Computed values

At the r2SCAN level, the 119Sn Mössbauer spectrum of tetragonal Ba2Pt4AgSn3 (P-4m2) shows a mean isomer shift δ with respect to CaSnO3 or SnO2 of 1.80 mm/s. At the r2SCAN level, the 119Sn Mössbauer spectrum of Sr2MnPd3Sn4 (P-4m2) shows a mean isomer shift δ with respect to CaSnO3 or SnO2 of 1.85 mm/s. According to r2SCAN, the 119Sn Mössbauer spectrum of tetragonal CaMn4Sn6 (I-42m) has a mean isomer shift δ with respect to CaSnO3 or SnO2 of 2.20 mm/s. At the r2SCAN level, the 119Sn Mössbauer spectrum of tetragonal La2Ir4Sn3Sb (P-4m2) shows a mean isomer shift δ with respect to CaSnO3 or SnO2 of 1.52 mm/s.